Simulation summary

| crystal | symmetry | case | method | remark | result |
|---|---|---|---|---|---|
| free-standing SnO₂ in the rutile structure (P42/mnm, (110) slab, thickness = 6 cation layers) | - | 2×1 cell, bare, 2 N and 1 V_O per 43 Å² cell with N substituted for O, dopants in the second cation layer | one-shot HSE06 on r2SCAN+rVV10 orbitals and geometries | not checked against measurements | energy of solution of nitrogen from NH₃, releasing H₂O 2.665 eV per N |
| amorphous mixed oxide of indium, gallium and zinc in the atomic proportions 2:1:3 | - | O atom (neighbours Zn at 1.91 Å (which has 4 O), In at 2.06 Å (5 O), In at 2.14 Å (4 O); 3.15 Å from the defect) at an O vacancy (charge 0; the missing O was bonded to 1 In and 3 Zn; nearest metals In at 1.4 Å, Zn at 1.9 Å, Zn at 2.0 Å, Zn at 2.2 Å and Zn at 3.2 Å) | r2SCAN ΔSCF | not checked against measurements; a learned potential made the glass | O 1s binding energy relative to the average for oxygen in the defect-free film -0.34 eV |
| rutile germanium oxide | - | Ge-site Os, charge 0, spin 1, about D2h symmetry, nucleus: Os with 6 O at 1.95 to 1.97 Å, part of the defect and with the most spin | r2SCAN on HSE06 geometries | transition-metal guests' couplings missed their lab check; the orbital term is left out, and may be large; the isotropic part lacks core polarization; in a test radical the isotropic part was over 25% off the all-electron value | Os-189 anisotropic HFCC b (A∥ = a + 2b) 38.5 MHz |
| α-cristobalite SiO2(101) with 4.9 single silanols per nm² | - | N atom (in C9H16HfN2; bonded to 2 C and Hf) of the adsorbed product of the step O-Hf(C5H5)(NMe2)2* + H → O-Hf(C5H5)(NMe2)(NMeCH2)* + H2 (earlier: HfCp(NMe2)3 binds at O-H and loses NMe2 as HNMe2), coverage 0.61 per nm² | PBEsol ΔSCF on r2SCAN+rVV10 geometries | not checked against measurements; the product may have lower forms | core-level shift of N 1s, referenced to N bonded to 2 C and Hf in isolated HfCp(NMe2)3, mean of 3 such atoms 1.16 eV |
| wurtzite gallium(III) nitride | - | Mn-vacancy pair (Mn_Ga–V_N), charge -1, spin 2, about C1 symmetry, nucleus: Ga with 3 N at 1.97 to 2.02 Å, 2.76 Å from the atom with the most spin | r2SCAN on HSE06 geometries | may be spin-contaminated; the isotropic part lacks core polarization; in a test radical the isotropic part was over 25% off the all-electron value | isotropic hf interaction constant a of ⁶⁹Ga -351 MHz; ⁶⁹Ga anisotropic hyperfine parameter b (A∥ = a + 2b) -9.93 MHz |
| a-In-Zn-O (cation ratio In:Zn = 1:1) | - | O atom (neighbours In at 2.08 Å (which has 6 O), In at 2.11 Å (6 O), In at 2.16 Å (5 O)), defect-free quenched configuration #7, spectral broadening 1 eV, measured ZnO peak used as the energy calibration standard | r2SCAN with a full core hole | not checked against measurements; a learned potential made the glass | X-ray absorption cross-section σ at O K-edge peak 1 of 5 0.97 Mb; σ_peak (O K-edge, 2nd of 5 peaks) 0.72 Mb; O K-edge absorption cross section at the 3rd of 5 peaks 0.61 Mb; maximum cross-section of the 4th of 5 peaks in the O K-edge absorption spectrum 0.72 Mb; maximum cross-section of the 5th of 5 peaks in the O K-edge absorption spectrum 0.33 Mb |
| RP-phase Ba₄Hf₃O₁₀ | - | film with 0% equibiaxial strain in the (001) plane, I4/mmm symmetry, Ruddlesden-Popper prototype cell axes, a ≤ b | PBEsol on r2SCAN+rVV10 geometries | not checked against measurements | average a-axis dynamical effective charge of barium 2.67 e; average Z*bb(Ba) 2.67 e; avg. Ba Born effective charge (BEC, cc component) 2.87 e; average a-axis dynamical effective charge of hafnium 5.79 e; average Z*bb(Hf) 5.79 e; avg. Hf Born effective charge (BEC, cc component) 5.52 e |
| 4H-carborundum | P6₃mc | Si-site Ca, 4H polytype, charge +1, spin 3/2, on the quasi-cubic site of Si, about Cs symmetry, nucleus: C with 3 Si at 1.85 to 1.86 Å and 1 Ca at 2.25 Å, with the most spin, mean of 2 alike | HSE06 | a state with opposed spins is lower; the ground state is unsure | isotropic ¹³C hyperfine coupling constant 17.2 MHz; dipolar part of the ¹³C hyperfine interaction, (A∥ − A_iso)/2 18.3 MHz; Voronoi spin population of the atom 0.580 electrons; Ns↑ − Ns↓ in the atom's PAW sphere 0.018 electrons; integrated p spin density inside the atomic PAW sphere 0.306 electrons |
| h-boron nitride | - | B-N pair (B_N–N_B), at the measured lattice, charge +1, spin 1/2, about Cs symmetry, nucleus: B with 3 N at 1.44 to 1.54 Å, 1.54 Å from the atom with the most spin | HSE06 | - | CQ(¹¹B) 3.21 MHz; η 0.69; Voronoi spin population of the atom 0.001 electrons; Ns↑ − Ns↓ in the atom's PAW sphere -0.003 electrons; integrated p spin density inside the atomic PAW sphere -0.009 electrons |
| amorphous SiBCN with 8 at.% H (Si₂₈B₂₄N₅₄C₈H₁₀ model) | - | reaction B-N + CH3OH → B-OCH3 + H-N of one molecule with one B-N bond, for one 1.45 Å bond chosen for a low-energy transition state, attacked B bonded to 3 N, leaving N bonded to 1 H and 2 B at 104° and 118° to that bond | r2SCAN+rVV10 | the glass is a bond-switching model; this glass's gap and easiest reactions may be those of defects | calculated electronic gap of the cell at k = 0 before the gas molecule enters 2.67 eV; calculated zone-centre energy gap of the cell before the neighbouring molecule reacts 2.82 eV |
| amorphous mixed oxide of indium, gallium and zinc in the atomic proportions 3:1:1 | - | In atom (bonded to 5 O; 3.48 Å from the defect) at an O vacancy holding one H (charge +1; as H on metal; the missing O was bonded to 1 In and 2 Ga; nearest metals Ga at 1.9 Å, Ga at 2.2 Å, In at 2.8 Å, In at 3.4 Å and In at 3.5 Å) | HSE06 on r2SCAN geometries | such values missed their lab check, which had only other elements; a learned potential made the glass | ¹¹⁵In quadrupolar coupling constant C_Q 181 MHz |
| 2×1-reconstructed Ge(001), otherwise H-terminated | - | reaction PHC(CH3)3* → PH2* + CH2C(CH3)2(g) (β-hydride elimination; the group's β H atom goes to the P atom that bore the alkyl) at the two atoms of one dimer (Ge-PHC(CH3)3 and Ge-H), 2.56 nm² slab cell | RPBE//r2SCAN+rVV10 | not checked against measurements; a lower path may exist; its electronic state is in doubt | ΔE‡ 2.10 eV; reverse barrier height with respect to the products in their adsorbed state 1.60 eV |
| monolayer of BN atop a polar Ga₂Se₃ monolayer isostructural with α-In₂Se₃ | - | √7×√7 on √3×√3 cells, rotated by 11°, the polar layer strained to fit, the polar layer's dipole away from BN, which lies on its sixfold side | optB86b-vdW | not checked against measurements; sensitive to the choice of valence shells | interlayer E_bind 18.44 meV/Å^2; d_int (distance between the layers' facing atomic planes) 3.430 angstrom |
| adsorbate-free Ir(111) | - | band of the C-C stretch of CH bonded to two C and Ir (mixed with the bend of CH bonded to two C and Ir; the 2nd highest in wavenumber of 3 such; one mode per cell) at the reacting site after the step RuCp2 → Ru(C5H5)* + C5H5*, lateral cell size 1.0 nm² | rev-vdW-DF2 | not checked against measurements; the product may have lower forms | out-of-plane IR intensity per cell 0.0 km/mol |
| β-Si3N4 | P63/m | Hf on Si's site next to interstitial O, charge -1, spin 1/2, about C1 symmetry, nucleus: N with 2 Si at 1.70 to 1.78 Å and 1 Hf at 2.08 Å, 2.06 Å from the atom with the most spin | r2SCAN on HSE06 geometries | this charge is never the stable one; in a test radical the isotropic part was over 25% off the all-electron value | isotropic hyperfine parameter A_iso of ¹⁴N 27.8 MHz; axial part b of the ¹⁴N hyperfine interaction (A∥ = a_iso + 2b) 26.2 MHz |
| shorted capacitor of tetragonal (P4mm) BaTiO3 (001) between Ru(0001) electrodes | - | 11 cation planes thick, ending in BaO, hcp Ru strained to fit the film, single domain | RPBE on r2SCAN+rVV10 geometries | the same calculation in r2SCAN+rVV10 missed its lab check; an interface reacted; includes any change in the interface's bonding | electron barrier change ΔΦn upon polarization switching (away from the electrode minus toward it) -0.10 eV |
| an extra In atom in amorphous Ti47N33O20 | - | relaxed from the largest voids, mean over sites | r2SCAN | a learned potential made the glass | q_Bader(In) at the lowest-barrier saddle point 0.65 e; Bader volume of In at the saddle point of the lowest-barrier hop 19.3 Å^3; local moment on the In atom at the top of the lowest migration barrier 0 Bohr magnetons; closest-atom distance from In at the transition state of the lowest-barrier diffusion hop 2.17 angstrom |
| hydroxylated α-Al2O3(0001), with 15.3 bridging OH per nm² | - | C atom (in a molecule with no bond to the surface; bonded to 4 C) of intact adsorbed tBuCOOH, coverage 0.73 per nm² | PBEsol ΔSCF on r2SCAN+rVV10 geometries | - | EB(C 1s) (adsorbate-free surface E_vac = 0, calibrated to one experimental line) 290.25 eV |
| HfF₄(100) surface | - | ligand transfer F* + SiI4 → I* + SiFI3, which hands I to a top Hf atom (originally bonded to 6 F), lateral cell area of 1.52 nm² | HSE06-D3(BJ)//r2SCAN+rVV10 | r2SCAN+rVV10 missed its lab check on barriers; the product has a lower form | overall activation barrier including product desorption (maximum energy increase from any state to a subsequent one) 1.03 eV |
| SiI₃N(CH₃)₂(ads) → N(CH₃)₂(ads) + SiI₃(ads) on ScSi(010) (Sc/Si termination, cell axes c < a < b) | - | - | rev-vdW-DF2 | this method missed its lab check; it probably has a faster way to split; only an estimate, as no saddle converged; a reactant or product has no intact minimum | apparent activation barrier, referenced to the gas-phase reactant -1.27 eV |
| monoclinic hafnium dioxide | - | Lu-Lu pair (Lu_Hf–Lu_Hf), charge -1, spin 1/2, about C1 symmetry, nucleus: O with 2 Hf at 2.00 to 2.12 Å and 1 Lu at 2.15 Å, 2.85 Å from the atom with the most spin | HSE06 | this charge is never the stable one | ¹⁷O Fermi contact term -8.07 MHz; anisotropic ¹⁷O hyperfine coupling constant b (A∥ = a + 2b) -6.24 MHz; ¹⁷O NQCC -1.15 MHz; η 0.44; Voronoi spin population of the atom 0.034 electrons; Ns↑ − Ns↓ in the atom's PAW sphere 0.001 electrons |
| a-Ga-Zn-O (cation ratio Ga:Zn = 5:1) | - | Ga atom (with a share of the trapped electrons; neighbours O at 1.89, 1.90, 1.95 and 2.10 Å; nearest metal Ga at 2.38 Å; 1.45 Å from the defect) at an O vacancy with one H 3.9 Å away (charge -1; as H on metal; the missing O was bonded to 2 Ga and 2 Zn; the metals nearest to the vacant site are Ga at 1.4 Å, Ga at 1.7 Å, Ga at 2.1 Å, Ga at 3.0 Å and Ga at 3.6 Å) | LAK on r2SCAN geometries | such values missed their lab check; a learned potential made the glass; metals trap two of the electrons; the sign means little, as η is near 1 | C_Q (e²qQ/h) of ⁷¹Ga -13.8 MHz; quadrupole asymmetry parameter η 0.84 |
| B4 zinc(II) oxide | - | Zn-site K, charge -1, defect conc. 1E20 cm-3, w/o free-carrier scattering | HSE06 (partly with r2SCAN force constants) + T-matrix and Boltzmann transport | the same calculation in r2SCAN missed its lab check on dopants that give free carriers | average defect scattering rate of 1.5 THz phonons from mass contrast alone 0.12 ns⁻¹; average defect scattering rate of 2 THz phonons from mass contrast alone 0.40 ns⁻¹; average defect scattering rate of 3 THz phonons from mass contrast alone 3.7 ns⁻¹; average defect scattering rate of 4 THz phonons from mass contrast alone 12 ns⁻¹ |
| one Sb atom adsorbed on O-covered TiN(111) (1 ML O at the positions of the next N plane) | - | without surface reaction | PBEsol | the same calculation in r2SCAN+rVV10 missed its lab check; an idealized termination | −E_ads, relative to the free atom (positive for stable adsorption) 1.04 eV |
| CHCCCH(ads) on Rh(100) | - | - | RPBE//rev-vdW-DF2 | the same calculation in rev-vdW-DF2 missed its lab check | E_ads (negative if bound) -3.72 eV; energy of formation from CH₄(g) and H₂(g) 5.30 eV |
| N-decorated Σ17 [001](530) symmetric tilt GB of bcc-W | - | interstitial solute, areal density 1.14 nm⁻² | LAK + Landauer transport | the same calculation in r2SCAN missed its lab check on pure metals' clean boundaries; may not be converged | change in specific resistance relative to the clean grain boundary 0.050 fΩ m²; area-normalized resistance 1.82 fΩ m²; mean electron reflectivity 57.2 %; Landauer G/A 0.3148 ×10¹⁵ S/m² |
| CH₃CH₂I* dissociation to CH₂CH₂I* + H* on O/Mo(110) with 10.7 O atoms/nm² | - | simulation cell of 1.12 nm² in the surface plane | RPBE//rev-vdW-DF2 | the layer has a lower arrangement that the search missed; the barrier may be too high, as the path starts above the reactants' lowest state; the layer rearranges into a higher form than its reference, and a lower one may exist; any barrier to entering the layer is left out; further bonds break past the saddle | apparent activation barrier, referenced to the gas-phase reactant 1.31 eV |
| Si-Cl cleavage reaction between the HF₂⁻ anion and halogen-etched silicon in aqueous media (cluster model: Si(SiH₃)₃-Cl) | - | 3 additional explicit water molecules, 1 M etchant, associative mechanism | ωB97M-V/SMD//B3LYP-D4 | this method missed its lab check | electronic energy of the pre-reaction complex with respect to the separated reactants -41.4 kJ/mol; electronic energy of the first transition state (Si-F bond formation) relative to the separated reactants -43.0 kJ/mol; electronic energy change on forming the intermediate adduct from the isolated reactants -81.0 kJ/mol; product complex (PC) electronic energy relative to infinitely separated reactants -89.8 kJ/mol |
| diamond (carbon) | - | C-H pair (Cᵢ–Hᵢ), charge state 0, Cs symmetry | HSE06 at r2SCAN's lattice | - | length of the defect's C-H bond 1.014 angstrom |
| parallel CdCl₂-on-ZrSe₂ bilayer undergoing a sliding-induced stacking transition from AbC AbC to AbC BcA | - | site order bottom to top, uppercase = anion, coherently strained layers | LDA | not checked against measurements; the LDA lacks long-range dispersion | AbC AbC stacking interlayer binding energy 9.20 meV/Å^2 |
| ordered Ga₀.₇₅Al₀.₂₅P | P-43m | Al-site Rh, atomically ordered alloy | r2SCAN | - | nearest-neighbor Rh-P distance (charge state +2) 2.28 angstrom; off-center displacement of Rh (charge state +2) 0.02 angstrom; nearest-neighbor Rh-P distance (charge state +1) 2.29 angstrom; off-center displacement of Rh (charge state +1) 0.09 angstrom |
| Tl-doped Si₃Ge (P-4m2, 1.5×10²¹ cm⁻³, 4.17% of Si sites substituted) | - | chemically ordered alloy, supercell of neutral dopants, mm2 dopant site with 2 Si and 2 Ge nearest neighbors, lattice constants from undoped r2SCAN, SOC not included | TASK on r2SCAN geometries | not checked against measurements; another form is close in energy, and other methods may prefer it | EV(doped) − EV(undoped) with the host cores aligned 0.362 eV; spectral weight PKm(k) of the valence band edge state 80 %; VBM weight on Tl 10 %; CBM shift upon doping, with host-core alignment 0.109 eV; retained spectral weight at the conduction band minimum (CBM) 95 %; Tl character of the CBM 1.8 % |